| formula | symmetry | functional | average volume per atom [Å³/atom] |
|---|---|---|---|
| Ta₂NbC₃ | P-62c | DFT-PBEsol | 11.9 |